At the r2SCAN meta-GGA level, tetragonal B2MoW (I4_1md, no. 109) shows a D_calc of 12.14 g/cm³, an energy above the convex hull of competing phases of -2 meV atom⁻¹, a cohesive energy of 6.94 eV per atom and a D(EF) of 0.31 per eV per atom. At the r2SCAN meta-GGA level, orthorhombic GaIrLa (Pnma, no. 62) shows a D_calc of 10.65 g/cm³, an energy above the convex hull of competing phases of -10 meV atom⁻¹, a cohesive energy of 5.48 eV per atom and a D(EF) of 0.63 per eV per atom. According to r2SCAN meta-GGA, tetragonal AlF4Rb (P4/mbm, no. 127) has a D_calc of 3.81 g/cm³, an energy above the convex hull of competing phases of -19 meV atom⁻¹ and a cohesive energy of 4.95 eV per atom. When AuCu (tetra-auricupride, P4/mmm) is measured, the density is 15.03 g/cm³. According to r2SCAN meta-GGA, L10 AuCu (P4/mmm, no. 123) has a D_calc of 14.89 g/cm³, an energy above the convex hull of competing phases of -7 meV atom⁻¹, a cohesive energy of 3.71 eV per atom and a D(EF) of 0.28 per eV per atom. At the r2SCAN meta-GGA level, orthorhombic Ag2O4Se (Fddd, no. 70) shows a D_calc of 5.77 g/cm³, an energy above the convex hull of competing phases of -55 meV atom⁻¹ and a cohesive energy of 3.34 eV per atom. According to r2SCAN meta-GGA, triclinic Cl13CsLi4Pb2 (P-1, no. 2) has a D_calc of 3.37 g/cm³, an energy above the convex hull of competing phases of 36 meV atom⁻¹ and a cohesive energy of 2.96 eV per atom. At the r2SCAN meta-GGA level, hexagonal HfZr2 (P6/mmm, no. 191) shows a D_calc of 8.82 g/cm³, an energy above the convex hull of competing phases of -18 meV atom⁻¹, a cohesive energy of 5.94 eV per atom and a D(EF) of 0.67 per eV per atom. At the r2SCAN meta-GGA level, orthorhombic As3MgZr2 (Immm, no. 71) shows a D_calc of 5.82 g/cm³, an energy above the convex hull of competing phases of 30 meV atom⁻¹, a cohesive energy of 4.71 eV per atom and a D(EF) of 0.31 per eV per atom. At the r2SCAN meta-GGA level, cubic AcAl3C3 (Pm-3n, no. 223) shows a D_calc of 5.96 g/cm³, an energy above the convex hull of competing phases of 112 meV atom⁻¹ and a cohesive energy of 5.46 eV per atom. According to r2SCAN meta-GGA, tetragonal GdPd3Y2 (P4/mmm, no. 123) has a D_calc of 8.39 g/cm³, an energy above the convex hull of competing phases of 40 meV atom⁻¹, a cohesive energy of 4.95 eV per atom and a D(EF) of 0.57 per eV per atom. At the r²SCAN+rVV10 level, orthorhombic Al2Ga3Ge3Te4 (Pmn2_1, no. 31) shows a D_calc of 4.95 g/cm³, a cohesive energy of 3.50 eV per atom and a D(EF) of 0.195 per eV per atom. At the r²SCAN+rVV10 level, Tl3AsO4 (P63) shows a D_calc of 7.93 g/cm³, an energy above the convex hull of competing phases of -79 meV atom⁻¹ and a cohesive energy of 3.89 eV per atom. According to r2SCAN meta-GGA, TlZnF3 (Pm-3m) has a D_calc of 7.75 g/cm³, an energy above the convex hull of competing phases of -8 meV atom⁻¹ and a cohesive energy of 3.59 eV per atom. According to r2SCAN meta-GGA, Yb2Pd2Cd (P4/mbm) has a D_calc of 10.28 g/cm³, an energy above the convex hull of competing phases of 5 meV atom⁻¹, a cohesive energy of 3.41 eV per atom and a D(EF) of 0.98 per eV per atom. According to r²SCAN+rVV10, monoclinic Br6CdCs2 (P2_1/c, no. 14) has a D_calc of 4.24 g/cm³ and a cohesive energy of 2.59 eV per atom. At the r2SCAN meta-GGA level, In2TeO6 (P321) shows a D_calc of 6.76 g/cm³, an energy above the convex hull of competing phases of -96 meV atom⁻¹ and a cohesive energy of 4.26 eV per atom. Experiment gives CaO2 (I4/mmm) a density of 3.23 g/cm³. At the r²SCAN+rVV10 level, CaO2 (I4/mmm) shows a D_calc of 3.39 g/cm³, an energy above the convex hull of competing phases of 57 meV atom⁻¹ and a cohesive energy of 4.79 eV per atom. According to r²SCAN+rVV10, cubic HLaPd3 (Pm-3m, no. 221) has a D_calc of 10.05 g/cm³, a cohesive energy of 4.57 eV per atom and a D(EF) of 0.34 per eV per atom. At the r2SCAN meta-GGA level, ScNi2Zn (Fm-3m) shows a D_calc of 7.08 g/cm³, a cohesive energy of 4.10 eV per atom and a D(EF) of 0.69 per eV per atom. At the r²SCAN+rVV10 level, orthorhombic BrF3Th (Pnma, no. 62) shows a D_calc of 7.38 g/cm³, an energy above the convex hull of competing phases of -2 meV atom⁻¹ and a cohesive energy of 5.93 eV per atom. In experiments on Na2SO4 (Fddd), the density is 2.664 g/cm³ (thenardite) and the cohesive energy is 4.26 eV per atom (298 K). At the r2SCAN meta-GGA level, thenardite (Na2SO4) (Fddd) shows a D_calc of 2.70 g/cm³, an energy above the convex hull of competing phases of -144 meV atom⁻¹ and a cohesive energy of 4.32 eV per atom. At the r2SCAN meta-GGA level, tetragonal BaFe2O6Sr (P4/mmm, no. 123) shows a D_calc of 6.13 g/cm³, an energy above the convex hull of competing phases of 36 meV atom⁻¹, a cohesive energy of 5.26 eV per atom and a D(EF) of 0.13 per eV per atom. Experimentally, BaF4Sn (P4/nmm) has a density of 5.15 g/cm³ (tetragonal, X-ray density). At the r²SCAN+rVV10 level, t-BaF4Sn shows a D_calc of 5.49 g/cm³, an energy above the convex hull of competing phases of -40 meV atom⁻¹ and a cohesive energy of 4.93 eV per atom. According to r2SCAN meta-GGA, orthorhombic CaGa2O5Zn (Cmcm, no. 63) has a D_calc of 5.79 g/cm³, an energy above the convex hull of competing phases of 53 meV atom⁻¹ and a cohesive energy of 4.84 eV per atom. According to r²SCAN+rVV10, monoclinic Ba2CaF6 (P2_1/c, no. 14) has a D_calc of 4.91 g/cm³ and a cohesive energy of 5.55 eV per atom. According to r2SCAN meta-GGA, tetragonal Be4Cu3Ni2Rh (P4/mmm, no. 123) has a D_calc of 7.53 g/cm³, an energy above the convex hull of competing phases of 43 meV atom⁻¹, a cohesive energy of 4.49 eV per atom and a D(EF) of 0.33 per eV per atom. At the r2SCAN meta-GGA level, KRaBaPt (P3m1) shows a D_calc of 4.55 g/cm³, an energy above the convex hull of competing phases of 2 meV atom⁻¹, a cohesive energy of 3.02 eV per atom and a D(EF) of 0.55 per eV per atom. At the r²SCAN+rVV10 level, tetragonal BiCl2LiO (P4/nmm, no. 129) shows a D_calc of 5.37 g/cm³ and a cohesive energy of 3.62 eV per atom. According to r²SCAN+rVV10, NiAs-type NiPo has a D_calc of 11.18 g/cm³, an energy above the convex hull of competing phases of 93 meV atom⁻¹, a cohesive energy of 3.65 eV per atom and a D(EF) of 0.60 per eV per atom. According to r2SCAN meta-GGA, tetragonal Al3Ru2 (I4/mmm, no. 139) has a D_calc of 6.97 g/cm³, an energy above the convex hull of competing phases of -20 meV atom⁻¹, a cohesive energy of 5.44 eV per atom and a D(EF) of 0.24 per eV per atom. At the r²SCAN+rVV10 level, monoclinic O5SiW (Cc, no. 9) shows a D_calc of 5.62 g/cm³, an energy above the convex hull of competing phases of 43 meV atom⁻¹ and a cohesive energy of 6.52 eV per atom. According to r2SCAN meta-GGA, orthorhombic B2LaRhRu2 (Cmmm, no. 65) has a D_calc of 9.51 g/cm³, an energy above the convex hull of competing phases of 12 meV atom⁻¹, a cohesive energy of 6.29 eV per atom and a D(EF) of 0.47 per eV per atom.